Computed values

Cs3TlF6 in I4/mmm
functional: HSE06
calculated min. direct gap: 5.92 eV

Y2Te3 in Fddd
functional: HSE06
calculated min. direct gap: 1.29 eV

BiInS in C2/m
functional: HSE06
calculated min. direct gap: 0.78 eV

TlSeS in C2
functional: r2SCAN+rVV10
calculated min. direct gap: 1.09 eV